{"compound": "p(2×2)-reconstructed Si(100) slab (initially adsorbate-free, tilted dimers) with F added at a surface density of 3.4 nm⁻²", "system": "recoil ejection of SiF from the surface, 8.549 eV center-of-mass recoil of SiF along the outward normal, with its Si atom 1.52 Å below the highest atom and 3 Si-Si bonds to the substrate, cell area 1.18 nm², T = 0 K, one trajectory", "method": "r²SCAN molecular dynamics", "Δz(SiF, t = 8.97 fs) [Å]": 0.52, "Δz(SiF, t = 18.73 fs) [Å]": 1.02, "Δz(SiF, t = 30.37 fs) [Å]": 1.51, "Δz(SiF, t = 45.29 fs) [Å]": 2.01, "Δz(SiF, t = 64.11 fs) [Å]": 2.56, "Δz(SiF, t = 82.23 fs) [Å]": 3.01}